Computed values

Formula; Symmetry; System; Method; Longest Au–neighbour distance in the first coordination sphere [angstrom]; Lattice strain Δd/d0 of the (001) planes [%]
orthorhombic PdNiAuIn; Pmmm, no. 47; -2% isotropic strain within the (001) plane; r2SCAN; 2.873; 2.256